With PBEsol + Landauer transport, we obtain for interstitial O impurity at the asymmetric Σ75 grain boundary (3 4̄ 0)/(2 1̄1 10) of bcc Mo, misorientation angle 52.2° (rank 2 among 142 sites, lowest MLIP energy first, solute density 0.67 nm⁻²) (remark: the same calculation in r2SCAN missed its lab check on pure metals' clean boundaries) an additional specific resistance due to the solute of 0.014 fΩ m², an area-normalized resistance of 0.920 fΩ m², a mean electron reflectivity seen from the (3 4̄ 0) grain of 53.2 %, a mean electron reflectivity seen from the (2 1̄1 10) grain of 52.5 % and a Landauer conductance per unit area of 0.5738 ×10¹⁵ S/m².
Calculations on the W-doped (202̄1)[12̄10] symmetric tilt grain boundary in hcp Ru (Ru-site substitution, solute areal density 4.18 nm⁻²) with PBEsol + Landauer transport (remark: the same calculation in r2SCAN missed its lab check on pure metals' clean boundaries; may not be converged) yield an additional specific resistance due to the solute of 0.091 fΩ m², an area-normalized resistance of 0.563 fΩ m², a 1 − T̄ (T̄ = mean electron transmission probability) of 45.7 % and a Landauer conductance per unit area of 0.8115 ×10¹⁵ S/m².